W (Im-3m), sulfur hopping between interstitial positions, at the top of the highest barrier on the 3D diffusion pathway, 6 W neighboring S
functional: r2SCAN
nearest S–W separation: 2.12 angstrom
shortest distance from S to any W site of the undistorted host lattice: 1.65 angstrom
S jump distance: 0.76 angstrom